compound & symmetry & case & method & remark & result \\
\hline
4H-SiC & - & interstitial C (C$_\text{i}$), net spin 1 μB at charge +1 and 2 μB at charge 0 & DFT-r2SCAN & the spin is unsure; such values missed their lab check & FWHM at 0 K of the luminescence from electron capture by a centre of charge +1 0.43 eV; FWHM at 0 K of the luminescence from hole capture by a centre of charge 0 0.41 eV \\
monoclinic HfO2 & P21/c & interstitial Co, net spin 2 μB at charge +3 and 1 μB at charge +2 & DFT-HSE06 & such values missed their lab check & FWHM at 0 K of the luminescence from electron capture by a centre of charge +3 0.51 eV \\
beta-Si$_{3}$N$_{4}$ & No. 176 & antisite Si on the N sublattice (Si$_\text{N}$), on the N site with 3 Si neighbours at a mean 1.74 Å, net spin 1 μB at charge 0 and 0 μB at charge -1, in a metastable form at charge 0 & HISS & one charge is never the lowest (negative U); such values missed their lab check & FWHM at 0 K of the luminescence from electron capture by a centre of charge 0 0.52 eV; FWHM at 0 K of the luminescence from hole capture by a centre of charge -1 0.50 eV \\
diamond cubic Si & Fd-3m & C on Si's site next to a vacancy of Si, net spin 1 μB at charge +1 and 0 μB at charge 0 & HISS & the spin is unsure; may be a broken-symmetry spin state; such values missed their lab check & FWHM at 0 K of the luminescence from hole capture by a centre of charge 0 0.08 eV \\
alpha-quartz SiO2 & P3221 & vacancy of Si, net spin 1 μB at charge -1 and 0 μB at charge -2, in a metastable form at charge -1 & DD-r2SCAN & one charge is never the lowest (negative U); such values missed their lab check & FWHM at 0 K of the luminescence from electron capture by a centre of charge -1 0.69 eV; FWHM at 0 K of the luminescence from hole capture by a centre of charge -2 0.69 eV \\
monoclinic ZrO$_{2}$ & No. 14 & Zr-site Cr (Cr$_\text{Zr}$), net spin 2 μB at charge 0 and 3 μB at charge -1 & HISS & such values missed their lab check & FWHM at 0 K of the luminescence from electron capture by a centre of charge 0 0.69 eV \\
wurtzite GaN & - & H-Ge pair (H$_\text{i}$–Ge$_\text{Ga}$), net spin 1 μB at charge +1 and 0 μB at charge 0, in a metastable form at charge +1 & HISS & one charge is never the lowest (negative U); the pair isn't bound at some charges; such values missed their lab check & FWHM at 0 K of the luminescence from electron capture by a centre of charge +1 0.58 eV \\
wurtzite AlN & No. 186 & Al-site Ca (Ca$_\text{Al}$), net spin 1 μB at charge 0 and 0 μB at charge -1 & HISS & such values missed their lab check & FWHM at 0 K of the luminescence from electron capture by a centre of charge 0 0.58 eV \\